First-principles data

Mn-segregated Cu(001)/TiN(001) coincidence interface, lowest-energy site, one solute atom per 0.83 nm², 13:9 surface unit cell match, twist angle 33.7°, TiN strain 1.5% and 1.5% by r²SCAN (remark: an idealized interface, with no sites tried inside the TiN) -> distance between the manganese solute and its closest nitrogen neighbor 2.02 angstrom, distance between the manganese solute and its closest copper neighbor 2.47 angstrom, net atomic charge of the Mn solute (Bader) 0.73 e, Hirshfeld magnetic moment of the manganese solute 3.77 μ_B, V_Voronoi of the Mn solute 13.1 Å³